DFT results

[DFT-PBEsol] In2Ga2P3Sb (space group R3m): elastic Debye temperature θ_D = 299.4 K
[DFT-r2SCAN] TiRh2Sn (space group I4/mmm): elastic Debye temperature θ_D = 377.1 K
[DFT-r2SCAN] oP10-iron tetraboride: elastic Debye temperature θ_D = 1146 K
[DFT-PBEsol] As3BIn3Sb (space group #38): elastic Debye temperature θ_D = 259.8 K
[PET-MAD-S 1.6 (machine-learned potential)] SnSi3CGe3 (space group Pmm2): elastic Debye temperature θ_D = 431.3 K
[DFT-PBEsol] Ge2Si4WZr2 (space group #21): elastic Debye temperature θ_D = 531.1 K
[DFT-PBEsol] PbSe2Sr (space group #123): elastic Debye temperature θ_D = 220.8 K
[DFT-PBEsol] MgSSeTeZn2 (space group #8): elastic Debye temperature θ_D = 252.4 K
[DFT-HSE06] TaAgZnIn (space group P4mm): elastic Debye temperature θ_D = 273.8 K
[DFT-PBEsol] Al2ILiS3 (space group #8): elastic Debye temperature θ_D = 275.8 K
[DFT-r2SCAN] Ag5Pt (space group #65): elastic Debye temperature θ_D = 226.2 K
[HISS] GaLiSe4Zn2 (space group #121): elastic Debye temperature θ_D = 276.7 K
[DFT-PBEsol] Al4LaNi2Sc (space group #38): elastic Debye temperature θ_D = 379.9 K
[DFT-PBEsol] Ni2PtTi (space group #123): elastic Debye temperature θ_D = 454.1 K
[DFT-PBEsol] AsBe2Li2P (space group #99): elastic Debye temperature θ_D = 525.0 K
[DFT-PBEsol] HfTi2Fe3Al6 (space group Imm2): elastic Debye temperature θ_D = 438.6 K
[DFT-PBEsol] YLuPSbO8 (space group I-4m2): elastic Debye temperature θ_D = 424.8 K
[rev-vdW-DF2] Br2Cl2Cs2Pt (space group #25): elastic Debye temperature θ_D = 125.4 K
[DFT-PBEsol] YSeF (yttrium fluoroselenide) (space group #187): elastic Debye temperature θ_D = 376.6 K
[DFT-PBEsol] MgRhZn (space group #107): elastic Debye temperature θ_D = 370.5 K
[optB88-vdW] Mg5P4Sr (space group #164): elastic Debye temperature θ_D = 438.7 K
[DFT-PBEsol] Pt2CuAl (space group P4/mmm): elastic Debye temperature θ_D = 353.0 K
[DFT-PBEsol] RbSnAs (space group P3m1): elastic Debye temperature θ_D = 185.0 K
[DFT-PBEsol] MoNbTiZn (space group #99): elastic Debye temperature θ_D = 350.5 K